Computed values

CdAs2 [No. 92], (001) slab, t_film = 15.4 Å by r²SCAN -> ionisation energy 4.8 eV
Cu2SiS3 [No. 44], (100) slab, t_film = 10.9 Å by GGA-PBEsol -> ionisation energy 5.3 eV
ZrPtSe2Te2 [No. 8], 2D sheet, 2-layer-thick film by r2SCAN+D3(BJ) (remark: doubtful) -> ionisation energy 5.1 eV
RaGa2Br6 [R3], sheet, 1 layer by r2SCAN+D3(BJ) -> ionisation energy 7.0 eV
ScTe4 [No. 124], (100) slab, t_film = 12.6 Å by r2SCAN+SOC -> ionisation energy 5.3 eV
InGaSTe [P-3m1], sheet, 2 layers by HSE06+D3 -> ionisation energy 5.1 eV
CaMgP2Se6, neutral Se vacancy in a sheet, 30-atom supercell by r²SCAN (remark: doubtful) -> ionisation energy 6.5 eV
Ga3AlN4 [No. 8], (010) slab, t_film = 6.3 Å by GGA-PBEsol -> ionisation energy 5.9 eV